Within LAK, F_O in a stack of (010)-oriented m-HfO2 between (001)-oriented TiN electrodes (interface #1, 9.9 Å from the electrode's outermost atomic layer, in the monoclinic phase of HfO2, CN = 3 (Hf), 9.4×10¹³/cm²) (remark: one site in one model) is found to have a charge state of the defect when the electrode sets the Fermi level of 1 e, a ΔN_Bader of the electrode due to the defect (positive for electrons gained) of 0.44 and an atoms-in-molecules (AIM) net charge on the fluorine atom of -0.82 e. Within r2SCAN, ruthenium-electrode stack, Ru(0001)/a-HfO2/Ru(0001), with one oxygen vacancy (interface 2, a-HfO2 side, 7.3 Å from the electrode's surface plane, site bonded to 4 Hf, 10.5×10¹³ /cm²) (remark: one site in one model; includes another atom's leaving its site) is found to have a charge state of the defect when the electrode sets the Fermi level of 2 e, a ΔN_Bader of the electrode due to the defect (positive for electrons gained) of 0.76 and a shortest distance between Hf atoms across the vacancy of 3.66 angstrom. Within LAK, interstitial H in a stack of monoclinic HfO2(010) between Mo(110) electrodes with 5.6 more O per nm² (defect in the m-HfO2 layer, 7.8 Å away from the electrode's terminating plane at interface 1, at a density of 9.4 × 10¹³ cm⁻²) (remark: one site in one model; another charge is nearly as low) is found to have a charge state of the defect when the electrode sets the Fermi level of -1 e, a ΔN_Bader of the electrode due to the defect (positive for electrons gained) of -0.38 and an atoms-in-molecules (AIM) net charge on the hydrogen atom of -0.56 e. an O vacancy in an O-enriched stack of monoclinic HfO2(010) between W(110) electrodes, 5.6 extra O per nm² (interface #2, 9.1 Å from the electrode's outermost atomic layer, in the monoclinic phase of HfO2, CN = 3 (Hf), 9.4×10¹³/cm²) was studied in LAK (remark: one site in one model; another charge is nearly as low), where its charge state of the defect when the electrode sets the Fermi level equals 1 e and its ΔN_Bader of the electrode due to the defect (positive for electrons gained) equals 0.42. Within LAK, F on O's site in a stack of monoclinic ZrO2(010) between TiN(001) electrodes with 5.5 more O per nm² (interface #1, 10.0 Å from the electrode's outermost atomic layer, in the monoclinic phase of ZrO2, CN = 3 (Zr), 9.2×10¹³/cm²) (remark: one site in one model) is found to have a charge state of the defect when the electrode sets the Fermi level of 1 e, a ΔN_Bader of the electrode due to the defect (positive for electrons gained) of 0.37 and an atoms-in-molecules (AIM) net charge on the fluorine atom of -0.82 e. N-for-O substitution in the W(110)/a-Al2O3/W(110) stack (excess O: 6.2 nm⁻²) (interface 1, a-Al2O3 side, 8.8 Å from the electrode's surface plane, site bonded to 3 Al, 8.8×10¹³ /cm²) was studied in LAK (remark: one site in one model; includes another atom's leaving its site), where its charge state of the defect when the electrode sets the Fermi level equals -1 e. Within HSE06, O_i in an amorphous-Al2O3 stack bounded by Mo(110) electrodes, with 6.2 more O atoms per nm² (interface 1, 6.2 Å from the electrode's outermost plane, within the amorphous Al2O3, 8.9×10¹³ per cm²) (remark: one site in one model) is found to have a charge state of the defect when the electrode sets the Fermi level of -2 e, a ΔN_Bader of the electrode due to the defect (positive for electrons gained) of -0.89, a nearest-neighbour distance of the O atom (O–Al) of 1.74 angstrom and an atoms-in-molecules (AIM) net charge on the oxygen atom of -1.72 e. interstitial O in a stack of orthorhombic Hf0.5Zr0.5O2 between TiN(111) electrodes with 5.6 more O per nm² (5.5 Å from the electrode's outer plane at interface 1, in the orthorhombic Hf0.5Zr0.5O2, 6.3×10¹³ per cm²) was studied in LAK (remark: one site in one model; the oxide holds a little charge at the Fermi level), where its charge state of the defect when the electrode sets the Fermi level equals -2 e.